formula & symmetry & case & functional & remark & result \\
\hline
C diffusion into the Si-terminated C54-TiSi$_{2}$(111) surface & - & axes a < b < c, 1.5 C atoms/nm², from its most stable site up to 2.15 Å deep to that 2.15 to 4.3 Å deep & RPBE + harmonic transition-state theory on rescaled rev-vdW-DF2 geometries and vibrations & not checked against measurements; the clean surface is partly reconstructed; a host atom moved far off its site & decadic logarithm of the 200 °C rate coefficient in s⁻¹ 2.1; decadic logarithm of the 300 °C rate coefficient in s⁻¹ 4.0; decadic logarithm of the 400 °C rate coefficient in s⁻¹ 5.3 \\
clean ruthenium (0001) surface & - & 1,3-dimethylimidazol-2-ylidene adsorbed, 1.01 nm² supercell & transition-state theory on optB88-vdW//r²SCAN+rVV10 & not checked against measurements & k$_{B}$ T² d ln k$_{des}$/dT for molecular desorption at 250 °C 2.56 eV; log10 of the first-order rate constant for molecular desorption in s⁻¹ at 150 °C -11.0; log10 of the first-order rate constant for molecular desorption in s⁻¹ at 250 °C -5.1; log10 of the first-order rate constant for molecular desorption in s⁻¹ at 350 °C -1.1; log10 of the first-order rate constant for molecular desorption in s⁻¹ at 450 °C 1.7 \\
4H-carborundum & - & point defect Cl$_{\mathrm{C}}$, 4H polytype, charge +2, spin 1/2, on the hexagonal site of C, about Cs symmetry, nucleus: C with 4 Si at 1.88 to 1.89 Å, 4.38 Å from the atom with the most spin, mean of 3 alike & PBEsol on HSE06 geometries & - & A$_{iso}$(¹³C) 22.7 MHz; dipolar part of the ¹³C hyperfine interaction, (A∥ − A$_{iso}$)/2 1.07 MHz; atomic spin population (Voronoi partitioning) 0.013 electrons \\
Si–La pair (neutral atoms, isolated) & - & classical trajectories on the repulsive branch of the lowest potential curve found, at the stated c.m. energy & scalar-relativistic LDA & not checked against measurements & diffusion cross-section Q⁽¹⁾ at E = 100 eV 4.47 Å²; diffusion cross-section Q⁽¹⁾ at E = 300 eV 2.58 Å²; diffusion cross-section Q⁽¹⁾ at E = 1000 eV 1.26 Å²; diffusion cross-section Q⁽¹⁾ at E = 3000 eV 0.604 Å² \\
carbon-doped SiGe (F-43m) with a dopant concentration of 7.3×10²⁰ atoms/cm³ (3.12% of the silicon replaced) & - & long-range-ordered alloy, regularly spaced neutral dopants, constrained to the pristine r2SCAN cell, no SO coupling & LAK on r²SCAN geometries & the same calculation in HSE06 missed its lab check; other states lie between the host-like edges & calculated shift in bandgap energy from the undoped to the doped crystal (host-like band edges) -0.008 eV \\
NbC & Fm-3m & cleavage on the (111) plane, cut between atomic planes 1.29 Å apart, with C outermost on one side and Nb on the other & r2SCAN meta-GGA & - & unrelaxed separation energy at an opening displacement of 0.15 Å 0.228 J/m²; unrelaxed separation energy at an opening displacement of 0.3 Å 0.818 J/m²; unrelaxed separation energy at an opening displacement of 0.45 Å 1.638 J/m²; unrelaxed separation energy at an opening displacement of 0.6 Å 2.578 J/m²; unrelaxed separation energy at an opening displacement of 0.68 Å 3.098 J/m²; unrelaxed separation energy at an opening displacement of 0.8 Å 3.878 J/m² \\
amorphous InGaZnO$_{4}$ & - & In atom (with a share of the trapped electrons; neighbours O at 2.08, 2.12 and 2.30 Å; nearest metal Zn at 2.50 Å; 2.98 Å from the defect) at an O vacancy holding one H (charge -1; as H on metal; the missing O was bonded to 1 In and 3 Zn; nearest metals Zn at 1.7 Å, Zn at 1.9 Å, Zn at 2.6 Å, In at 3.1 Å and Ga at 3.3 Å) & r2SCAN meta-GGA & not checked against measurements; a learned potential made the glass; metals trap two of the electrons, and in HSE06 such forms are almost never as stable as charge +1; without the cell's charged background, about 0.2 eV higher per unit of positive charge; with the core hole its sign may differ & In 1s BE shift (initial state only) vs. mean In BE of the defect-free film 0.28 eV; initial-state indium 1s core-electron binding energy minus that of the same atom without the defect 0.40 eV \\
stepped Rh(211) with one Rh atom at a depth of 0.7 Å replaced by In & - & - & r²SCAN+rVV10 on rescaled rev-vdW-DF2 geometries & the same calculation in rev-vdW-DF2 missed its lab check on pure metals; the slab may have a lower magnetic state & ΔE$_{sub}$ (In from InH$_{3}$(g) − 3/2 H$_{2}$(g), Rh to Rh(s)) -3.93 eV; energy change on moving the impurity to this site from an equivalent site 4.5 Å below the surface -1.65 eV \\